First-principles data

Si(111), with one H on each top Si atom, etch step (*Si)SiBr3 + HCl(g) → *SiH + SiBr3Cl(g) (HCl breaking the last Si-Si back bond), 1.15 nm² cell / r2SCAN+rVV10 / ΔZPE‡ (relative to the adsorbed state) -0.06 eV / ΔE_ZPE of the transition state vs. separated reactants -0.04 eV / zero-point energy term in the adsorption energy of the pre-reaction complex 0.03 eV / ZPE correction to the reaction energy (separated reactants → separated products) 0.05 eV
bare Cu(111), ordered monolayer of the carboxylic acid C13H10O2 (R-COOH → RCOO* + ½ H2, R = biphenyl-4-yl), 4.55 molecules per nm², 2 per cell / optB88-vdW on rev-vdW-DF2 geometries (remark: not checked against measurements; noisy by about 0.05 eV) / WF of the uncoated surface 5.09 eV
gaseous MoS⁺, quartet, cation of: molybdenum monosulfide / ωB97X-D3(BJ) / net atomic charge of molybdenum in the Hirshfeld scheme 0.91 e / net atomic charge of sulfur in the Hirshfeld scheme 0.09 e / unpaired spin population on molybdenum from Hirshfeld analysis 3.35 / unpaired spin population on sulfur from Hirshfeld analysis -0.35
α-cristobalite SiO2(101) with 4.9 Q³ silanols/nm², surface O atom (bonded to Si, and to Zr of the adsorbate; 0.3 Å below the adsorbate-free surface's top heavy atom) beside the adsorbed product of the step O-Zr(NMe2)3* → O-ZrH(NMe2)2* + MeN=CH2 (earlier: Zr(NMe2)4 binds at O-H and loses NMe2 as HNMe2), adsorbed at a surface density of 0.61 × 10¹⁴ per cm² / r2SCAN ΔSCF on r2SCAN+rVV10 geometries (remark: its lab check passed, but had no case like this; the product may have lower forms) / binding energy E_b of the oxygen 1s level with respect to the vacuum level of the surface without adsorbates (calibrated to one measured line) 536.40 eV / O 1s core-level shift with respect to the substrate line -1.57 eV / initial-state contribution to the O 1s core-level shift relative to the substrate peak -0.86 eV / final-state relaxation term in BE(O 1s) − BE(substrate O 1s) -0.71 eV